Q: What does PBEsol give for SiO2 (space group #62)?
A: The E_form is -2.75 eV atom⁻¹.
In the lab, SiO2 (phase not stated) shows a formation enthalpy of -217.7 kcal/mol (298 K, crystalline).

Task: estimate the PBE result for HfSnSi2O8 (space group #119) (remark: doubtful: it includes the strain energy of another functional's geometry).
Answer: E_form -2.55 eV atom⁻¹

Task: estimate the SevenNet-0 (machine-learned potential) result for InGaAl2O6 (space group Cm).
Answer: E_form -2.30 eV atom⁻¹

Q: What does r²SCAN give for Pt6SnGeSi (space group #174) (remark: doubtful: it includes the strain energy of another functional's geometry)?
A: The E_form is -0.44 eV atom⁻¹.